DFT results

Crystal	Case	Method	Remark	Result
perovskite-phase SrTiO3 with Ba occupying 3 of the Sr sites in 8 formula units	one quasi-random cell, stress-free, space group Cm, pseudocubic axes a ≤ b ≤ c, single domain at 0 K and fixed strain	r2SCAN+rVV10 with PBEsol's Born charges and ε∞	this method missed its lab check; seems to include a switch that may be irreversible; the cell is polar, so this may be a frozen ferroelectric's response; omits the quantum motion that keeps real SrTiO3 non-polar	effective dielectric constant along the a axis over a ±1 MV/cm field range 261; electric-field-induced polarisation at 1 MV/cm along the stiffer of the ±a directions 7.83 μC/cm2; energy-storage density W at E = 1 MV/cm (E ∥ a, stiffer sense) 3.43 J/cm³; induced polarization P_ind (1 MV/cm, E ∥ a, softer sense) 38.25 μC/cm2; a-axis stored energy density U at 1 MV/cm for the softer polarity 3.74 J/cm³
nonstoichiometric perovskite CaTiO3 missing 1 Ti and 2 O per 8-formula-unit supercell	lowest-energy configuration found, zero stress, space group P1, pseudocubic axes a ≤ b ≤ c, single-domain response at 0 K and constant strain	r2SCAN+rVV10 with PBEsol's Born charges and ε∞	this method missed its lab check; the cell is polar, so this may be a frozen ferroelectric's response; r2SCAN+rVV10 overestimates undoped CaTiO3's permittivity	secant permittivity along c between ±1 MV/cm 75.9; ΔP_c at 1 MV/cm (E ∥ c, stiffer sense) 6.45 μC/cm2; stored energy per unit volume at 1 MV/cm applied along c in the stiffer sense 2.92 J/cm³; induced dipole moment per unit volume at 1 MV/cm along +c or −c, whichever is dielectrically softer 6.80 μC/cm2; c-axis energy storage density (ESD) at 1 MV/cm for the softer polarity 2.99 J/cm³
anatase TiO2 co-doped with 1 Mg and 2 Sb on Ti sites per 8 formula units	most stable ordering identified (P2), optimized at zero stress, undistorted anatase axes labeled so that a ≤ b, single-domain state at 0 K and fixed strain	GGA-PBEsol	the same calculation in r2SCAN+rVV10 missed its lab check	large-signal permittivity along b over ±1 MV/cm 32.1; polarisation response to a 1 MV/cm field along b, in the less polarisable sense 2.74 μC/cm2; energy storage density at 1 MV/cm along b, in the stiffer direction 1.35 J/cm³; field-induced polarization at 1 MV/cm along b in the softer sense 2.77 μC/cm2; b-axis energy storage density (ESD) at 1 MV/cm in the softer sense 1.37 J/cm³
rutile TiO2	(101) film at +0.5% biaxial strain, space group P21/c, the ideal rutile cell's axes, single domain at 0 K and fixed strain	LDA	the same calculation in r2SCAN+rVV10 missed its lab check; undoped rutile TiO2 comes out much too soft	large-signal out-of-plane permittivity over ±1 MV/cm 255; induced OOP polarization at a bias field of 1 MV/cm 22.53 μC/cm2; dielectric energy storage density under a field of 1 MV/cm perpendicular to the film 9.92 J/cm³
rock-salt MgO supercell with 2 of its 16 Mg atoms replaced by Be	one quasi-random cell, (001) film at 0% biaxial strain, space group Cm, pseudocubic axes a ≤ b, single domain at 0 K and fixed strain	r2SCAN+rVV10 with PBEsol's Born charges and ε∞	not checked against measurements; r2SCAN+rVV10 misses the rise in permittivity seen in real (Be,Mg)O films	large-signal out-of-plane permittivity over ±1 MV/cm 9.45; out-of-plane ΔP at 1 MV/cm (stiffer polarity) 0.75 μC/cm2; volumetric energy storage density (ESD) at 1 MV/cm across the film thickness in the stiffer bias polarity 0.37 J/cm³
perovskite BaTiO3 with 3 Sn for Ti in 8 formula units	one quasi-random cell, stress-free, space group Cm, pseudocubic axes a ≤ b ≤ c, single domain at 0 K and fixed strain	r2SCAN+rVV10 with PBEsol's Born charges and ε∞	this method missed its lab check	effective dielectric constant along the a axis over a ±1 MV/cm field range 29.7; electric-field-induced polarisation at 1 MV/cm along the stiffer of the ±a directions 2.45 μC/cm2; energy-storage density W at E = 1 MV/cm (E ∥ a, stiffer sense) 1.21 J/cm³; induced polarization P_ind (1 MV/cm, E ∥ a, softer sense) 2.63 μC/cm2; a-axis stored energy density U at 1 MV/cm for the softer polarity 1.34 J/cm³
periodic (001) heterostructure of rutile-structured TiO2 and HfO2	1 and 1 cation planes in turn, stress-free, space group Cmm2, the ideal rutile cell's axes a ≤ b, single domain at 0 K and fixed strain	GGA-PBEsol	the same calculation in r2SCAN+rVV10 missed its lab check; the cell is polar, so this may be a frozen ferroelectric's response; its symmetry isn't settled; undoped rutile TiO2 comes out much too soft	dielectric constant κ normal to the layers, averaged over the field range ±1 MV/cm 28.7; polarization induced by 1 MV/cm (normal to the layers, in the stiffer sense) 2.42 μC/cm²; energy density stored at 1 MV/cm (normal to the layers, in the stiffer sense) 1.21 J/cm³; polarization induced by 1 MV/cm (normal to the layers, in the softer sense) 2.49 μC/cm²; energy density stored at 1 MV/cm (normal to the layers, in the softer sense) 1.24 J/cm³
anatase TiO2 co-doped with 1 Y and 1 V on Ti sites per 8 formula units	most stable configuration found, fully relaxed cell, monoclinic Cm, parent anatase axes with a ≤ b, monodomain, constant strain, T = 0 K	GGA-PBEsol	the same calculation in r2SCAN+rVV10 missed its lab check; functionals give different space groups; the cell is polar, so this may be a frozen ferroelectric's response	effective dielectric constant along the a axis over a ±1 MV/cm field range 99.6; electric-field-induced polarisation at 1 MV/cm along the stiffer of the ±a directions 6.96 μC/cm2; energy-storage density W at E = 1 MV/cm (E ∥ a, stiffer sense) 2.66 J/cm³; induced polarization P_ind (1 MV/cm, E ∥ a, softer sense) 10.50 μC/cm2; a-axis stored energy density U at 1 MV/cm for the softer polarity 2.69 J/cm³
TiO2 in the rutile structure with Nd on 2 of the Ti sites and 1 O site left vacant in 12 formula units	minimum-energy configuration among those tried, relaxed to σ = 0, SG P1, ideal rutile axes a ≤ b, one domain, 0 K, constant strain	r2SCAN+rVV10 with PBEsol's Born charges and ε∞	this method missed its lab check; the rutile cell is partly reconstructed; the rutile cell can't hold a distortion that may lower it; the cell is polar, so this may be a frozen ferroelectric's response; undoped rutile TiO2 comes out much too soft	large-signal permittivity along b over ±1 MV/cm 53.9; polarisation response to a 1 MV/cm field along b, in the less polarisable sense 4.59 μC/cm2; energy storage density at 1 MV/cm along b, in the stiffer direction 2.29 J/cm³; field-induced polarization at 1 MV/cm along b in the softer sense 4.77 μC/cm2; b-axis energy storage density (ESD) at 1 MV/cm in the softer sense 2.41 J/cm³
rutile TiO2 with 2 Te for Ti in 8 formula units	one quasi-random cell, stress-free, space group Cm, the ideal rutile cell's axes a ≤ b, single domain at 0 K and fixed strain	GGA-PBEsol	the same calculation in r2SCAN+rVV10 missed its lab check; seems to include a switch that may be irreversible; the cell is polar, so this may be a frozen ferroelectric's response; undoped rutile TiO2 comes out much too soft	large-signal permittivity along b over ±1 MV/cm 254; polarisation response to a 1 MV/cm field along b, in the less polarisable sense 17.32 μC/cm2; energy storage density at 1 MV/cm along b, in the stiffer direction 7.95 J/cm³; field-induced polarization at 1 MV/cm along b in the softer sense 27.47 μC/cm2; b-axis energy storage density (ESD) at 1 MV/cm in the softer sense 8.83 J/cm³
perovskite-phase BaTiO3 with Hf occupying 3 of the Ti sites in 8 formula units	one quasi-random cell, stress-free, space group Cm, pseudocubic axes a ≤ b ≤ c, single domain at 0 K and fixed strain	GGA-PBEsol	the same calculation in r2SCAN+rVV10 missed its lab check; the cell is polar, so this may be a frozen ferroelectric's response	effective dielectric constant along the a axis over a ±1 MV/cm field range 50.7; electric-field-induced polarisation at 1 MV/cm along the stiffer of the ±a directions 4.26 μC/cm2; energy-storage density W at E = 1 MV/cm (E ∥ a, stiffer sense) 2.10 J/cm³; induced polarization P_ind (1 MV/cm, E ∥ a, softer sense) 4.54 μC/cm2; a-axis stored energy density U at 1 MV/cm for the softer polarity 2.29 J/cm³
rock-salt MgO	(001) film at -1% biaxial strain, space group I4/mmm, pseudocubic axes a ≤ b, single domain at 0 K and fixed strain	GGA-PBEsol	not checked against measurements; r2SCAN+rVV10 misses the rise in permittivity seen in real (Be,Mg)O films	large-signal out-of-plane permittivity over ±1 MV/cm 11.2; induced OOP polarization at a bias field of 1 MV/cm 0.91 μC/cm2; dielectric energy storage density under a field of 1 MV/cm perpendicular to the film 0.45 J/cm³
anatase TiO2 co-doped with 2 Sc and 1 W on Ti sites per 8 formula units	most stable configuration found, fully relaxed cell, monoclinic Cm, parent anatase axes with a ≤ b, monodomain, constant strain, T = 0 K	LDA	the same calculation in r2SCAN+rVV10 missed its lab check; functionals disagree on whether it's polar; the cell is polar, so this may be a frozen ferroelectric's response	effective dielectric constant along the a axis over a ±1 MV/cm field range 64.4; electric-field-induced polarisation in the a direction at 1 MV/cm 5.61 μC/cm2; energy storage density at 1 MV/cm along the a axis 2.51 J/cm³
perovskite compound GdScO3	Pnma symmetry, zero-stress reference cell, pseudo-cubic basis c ≥ b ≥ a, single domain, fixed-cell response at 0 K	GGA-PBEsol	not checked against measurements	secant permittivity along c between ±1 MV/cm 28.5; induced polarisation along the c axis at 1 MV/cm 2.43 μC/cm2; charged energy density for a c-axis field of 1 MV/cm 1.22 J/cm³
rutile TiO2 with 1 Si for Ti in 8 formula units	(001) film at +2% biaxial strain, space group C2, the ideal rutile cell's axes a ≤ b, single domain at 0 K and fixed strain	LDA	the same calculation in r2SCAN+rVV10 missed its lab check; functionals disagree on how polar it is; the cell is polar, so this may be a frozen ferroelectric's response; undoped rutile TiO2 comes out much too soft	large-signal out-of-plane permittivity over ±1 MV/cm 140; induced OOP polarization at a bias field of 1 MV/cm 12.34 μC/cm2; dielectric energy storage density under a field of 1 MV/cm perpendicular to the film 5.96 J/cm³
anatase TiO2	(001) film strained 50% of the way to the lattice of CaRuO3, space group I41/amd, the ideal anatase cell's axes a ≤ b, single domain at 0 K and fixed strain	r2SCAN+rVV10 with PBEsol's Born charges and ε∞	this method missed its lab check	large-signal out-of-plane permittivity over ±1 MV/cm 27.6; induced OOP polarization at a bias field of 1 MV/cm 2.35 μC/cm2; dielectric energy storage density under a field of 1 MV/cm perpendicular to the film 1.18 J/cm³
rutile TiO2 with 2 Lu for Ti and 1 O vacancy in 12 formula units	lowest arrangement found, stress-free, space group Pm, the ideal rutile cell's axes a ≤ b, single domain at 0 K and fixed strain	r2SCAN+rVV10 with PBEsol's Born charges and ε∞	this method missed its lab check; the rutile cell can't hold a distortion that may lower it; the cell is polar, so this may be a frozen ferroelectric's response; undoped rutile TiO2 comes out much too soft	secant permittivity along c between ±1 MV/cm 59.5; ΔP_c at 1 MV/cm (E ∥ c, stiffer sense) 4.40 μC/cm2; stored energy per unit volume at 1 MV/cm applied along c in the stiffer sense 2.16 J/cm³; induced dipole moment per unit volume at 1 MV/cm along +c or −c, whichever is dielectrically softer 5.97 μC/cm2; c-axis energy storage density (ESD) at 1 MV/cm for the softer polarity 3.22 J/cm³
TiO2 in the anatase structure with Ti-site substitution of 1 Zr per 8 f.u.	film orientation: (101), biaxial strain: 0%, SG: P-42m, axes: ideal anatase cell, T: 0 K, single domain, constant strain	r2SCAN+rVV10 with PBEsol's Born charges and ε∞	this method missed its lab check	large-signal out-of-plane permittivity over ±1 MV/cm 66.6; out-of-plane ΔP at 1 MV/cm (stiffer polarity) 5.65 μC/cm2; volumetric energy storage density (ESD) at 1 MV/cm across the film thickness in the stiffer bias polarity 2.68 J/cm³
anatase TiO2:Y,F (2 Y replacing Ti, 2 F replacing O, 8-formula-unit cell)	most stable ordering identified (P-1), optimized at zero stress, undistorted anatase axes labeled so that a ≤ b, single-domain state at 0 K and fixed strain	r2SCAN+rVV10 with PBEsol's Born charges and ε∞	this method missed its lab check; the anatase cell is partly reconstructed	large-signal permittivity along b over ±1 MV/cm 54.5; b-axis polarisation at 1 MV/cm relative to zero field 4.74 μC/cm2; volumetric capacitive energy density at 1 MV cm⁻¹ along b 2.36 J/cm³
Hf-site co-substituted SrHfO3 perovskite (1 Ga + 1 Ta, 8-f.u. cell)	lowest arrangement found, stress-free, space group P-1, pseudocubic axes a ≤ b ≤ c, single domain at 0 K and fixed strain	r2SCAN+rVV10 with PBEsol's Born charges and ε∞	not checked against measurements	secant permittivity along c between ±1 MV/cm 32.5; induced polarisation along the c axis at 1 MV/cm 2.79 μC/cm2; charged energy density for a c-axis field of 1 MV/cm 1.39 J/cm³
rutile TiO2 with 2 Al for Ti and 1 O vacancy in 16 formula units	lowest arrangement found, (110) film at -2% biaxial strain, space group Fmm2, the ideal rutile cell's axes a ≤ b, single domain at 0 K and fixed strain	LDA	the same calculation in r2SCAN+rVV10 missed its lab check; the rutile cell can't hold a distortion that may lower it; for one orientation of the dopants; the field probably drives it into or near another form; the cell is polar, so this may be a frozen ferroelectric's response; undoped rutile TiO2 comes out much too soft	large-signal out-of-plane permittivity over ±1 MV/cm 163; out-of-plane ΔP at 1 MV/cm (stiffer polarity) 4.10 μC/cm2; volumetric energy storage density (ESD) at 1 MV/cm across the film thickness in the stiffer bias polarity 1.92 J/cm³
anatase TiO2 with 1 Sc for Ti and 1 Sb for Ti in 8 formula units	lowest arrangement found, stress-free, space group Cm, the ideal anatase cell's axes a ≤ b, single domain at 0 K and fixed strain	r2SCAN+rVV10 with PBEsol's Born charges and ε∞	this method missed its lab check; the cell is polar, so this may be a frozen ferroelectric's response	effective dielectric constant along the a axis over a ±1 MV/cm field range 72.7; electric-field-induced polarisation in the a direction at 1 MV/cm 6.35 μC/cm2; energy storage density at 1 MV/cm along the a axis 2.49 J/cm³
perovskite compound CaTiO3	(110) film, 0% epitaxial strain, P-1 phase, pseudocubic a ≤ b, monodomain, at constant strain and T = 0 K	r2SCAN+rVV10 with PBEsol's Born charges and ε∞	this method missed its lab check; r2SCAN+rVV10 overestimates undoped CaTiO3's permittivity	large-signal out-of-plane permittivity over ±1 MV/cm 199; induced OOP polarization at a bias field of 1 MV/cm 17.53 μC/cm2; dielectric energy storage density under a field of 1 MV/cm perpendicular to the film 6.51 J/cm³
a (001) superlattice of rutile TiO2 and ZrO2	1 and 1 cation planes in turn, stress-free, space group Cmc21, the ideal rutile cell's axes a ≤ b, single domain at 0 K and fixed strain	r2SCAN+rVV10 with PBEsol's Born charges and ε∞	this method missed its lab check; the cell is polar, so this may be a frozen ferroelectric's response; undoped rutile TiO2 comes out much too soft	dielectric constant κ normal to the layers, averaged over the field range ±1 MV/cm 47.8; polarization induced by 1 MV/cm (normal to the layers, in the stiffer sense) 4.01 μC/cm²; energy density stored at 1 MV/cm (normal to the layers, in the stiffer sense) 2.01 J/cm³; polarization induced by 1 MV/cm (normal to the layers, in the softer sense) 4.28 μC/cm²; energy density stored at 1 MV/cm (normal to the layers, in the softer sense) 1.54 J/cm³
perovskite compound BaSnO3	(001) film, -2% epitaxial strain, I4/mcm phase, pseudocubic a ≤ b, monodomain, at constant strain and T = 0 K	r2SCAN+rVV10 with PBEsol's Born charges and ε∞	not checked against measurements	large-signal out-of-plane permittivity over ±1 MV/cm 20.6; induced OOP polarization at a bias field of 1 MV/cm 1.74 μC/cm2; dielectric energy storage density under a field of 1 MV/cm perpendicular to the film 0.87 J/cm³
perovskite compound CaZrO3	monodomain Pnma phase, (001) film biaxially strained by 0%, pseudocubic setting with a ≤ b, fixed-strain response at 0 K	GGA-PBEsol	not checked against measurements	large-signal out-of-plane permittivity over ±1 MV/cm 31.4; induced OOP polarization at a bias field of 1 MV/cm 2.69 μC/cm2; dielectric energy storage density under a field of 1 MV/cm perpendicular to the film 1.34 J/cm³
anatase TiO2 co-doped with 2 In substituting for Ti and 2 interstitial H per 8 formula units	most stable ordering identified (P1), optimized at zero stress, undistorted anatase axes labeled so that a ≤ b, single-domain state at 0 K and fixed strain	r2SCAN+rVV10 with PBEsol's Born charges and ε∞	this method missed its lab check	large-signal permittivity along b over ±1 MV/cm 63.7; polarisation response to a 1 MV/cm field along b, in the less polarisable sense 5.35 μC/cm2; energy storage density at 1 MV/cm along b, in the stiffer direction 2.61 J/cm³; field-induced polarization at 1 MV/cm along b in the softer sense 5.75 μC/cm2; b-axis energy storage density (ESD) at 1 MV/cm in the softer sense 2.89 J/cm³
periodic (110) heterostructure of rutile-structured TiO2 and GeO2	1 and 3 cation planes in turn, stress-free, space group Pmm2, the ideal rutile cell's axes a ≤ b, single domain at 0 K and fixed strain	GGA-PBEsol	the same calculation in r2SCAN+rVV10 missed its lab check; functionals disagree on whether it's polar; the cell is polar, so this may be a frozen ferroelectric's response; undoped rutile TiO2 comes out much too soft	dielectric constant κ normal to the layers, averaged over the field range ±1 MV/cm 20.8; field-induced out-of-plane polarization at 1 MV/cm 1.76 μC/cm2; volumetric energy density on charging to 1 MV cm⁻¹ perpendicular to the layer planes 0.88 J/cm³
(110) superlattice composed of the perovskites SrTiO3 and SrHfO3	1 and 1 cation planes in turn, stress-free, space group P21, pseudocubic axes a ≤ b, single domain at 0 K and fixed strain	GGA-PBEsol	the same calculation in r2SCAN+rVV10 missed its lab check; the cell is polar, so this may be a frozen ferroelectric's response; omits the quantum motion that keeps real SrTiO3 non-polar	dielectric constant κ normal to the layers, averaged over the field range ±1 MV/cm 56.0; field-induced out-of-plane polarization at 1 MV/cm 4.87 μC/cm2; volumetric energy density on charging to 1 MV cm⁻¹ perpendicular to the layer planes 2.43 J/cm³
(001) superlattice composed of the perovskites SrTiO3 and BaTiO3	1 and 1 cation planes in turn, stress-free, space group Cm, pseudocubic axes a ≤ b, single domain at 0 K and fixed strain	LDA	the same calculation in r2SCAN+rVV10 missed its lab check; seems to include a switch that may be irreversible; the cell is polar, so this may be a frozen ferroelectric's response; omits the quantum motion that keeps real SrTiO3 non-polar	dielectric constant κ normal to the layers, averaged over the field range ±1 MV/cm 233; polarization induced by 1 MV/cm (normal to the layers, in the stiffer sense) 10.48 μC/cm²; energy density stored at 1 MV/cm (normal to the layers, in the stiffer sense) 4.17 J/cm³; polarization induced by 1 MV/cm (normal to the layers, in the softer sense) 30.59 μC/cm²; energy density stored at 1 MV/cm (normal to the layers, in the softer sense) 5.27 J/cm³
scandium-doped TiO2 anatase (2 Sc in place of titanium and 1 vacant oxygen site in 24 formula units)	lowest arrangement found, stress-free, space group Pmm2, the ideal anatase cell's axes a ≤ b, single domain at 0 K and fixed strain	LDA	the same calculation in r2SCAN+rVV10 missed its lab check	effective dielectric constant along the a axis over a ±1 MV/cm field range 50.9; electric-field-induced polarisation in the a direction at 1 MV/cm 4.42 μC/cm2; energy storage density at 1 MV/cm along the a axis 2.19 J/cm³
perovskite compound BaZrO3	(110) film at -2% biaxial strain, space group Imma, pseudocubic axes a ≤ b, single domain at 0 K and fixed strain	r2SCAN+rVV10 with PBEsol's Born charges and ε∞	not checked against measurements	large-signal out-of-plane permittivity over ±1 MV/cm 43.2; induced OOP polarization at a bias field of 1 MV/cm 3.73 μC/cm2; dielectric energy storage density under a field of 1 MV/cm perpendicular to the film 1.83 J/cm³